First-principles data

1. lithium strontium hydride Li3Sr4H12 in Im-3m: r²SCAN net magnetic moment 0.00 μB/atom
2. Mg2Pt in I4/mcm: PBE volume 19.6 Å³/atom
3. intermetallic Sr2Sn in Fm-3m: r2SCAN+rVV10 density 3.86 g/cm³, cohesive energy 3.19 eV/atom; vs lab value: Sr2Sn (NiSiTi type, Pnma): density = 4.29 g/cm³ (X-ray diffraction)
4. SiO2N in R-3: r²SCAN calculated least direct gap 6.38 eV